First-principles data

[DFT-r2SCAN] monoclinic NaAuBaTeSe [#3], uniaxial strain ε = -0.8% along [010]: atomic volume = 33.0 Å³ per atom
[DFT (LDA)] rhombohedral Ca2Pd3Ag [#166]: atomic volume = 18.3 Å³ per atom